{"compound": "LiCoO2 (10-14) with a KNiF3 (100) overlayer", "method": "r2SCAN+rVV10", "work of separation [J/m²]": 2.03, "minimum distance across the interface d_min [Å]": 1.98, "interface dipole barrier [eV]": -0.01}
{"compound": "HfSiO4 (110) with a SeO2 (100) overlayer", "method": "r2SCAN+rVV10", "work of separation [J/m²]": 0.51, "minimum distance across the interface d_min [Å]": 2.27, "interface dipole barrier [eV]": -0.37}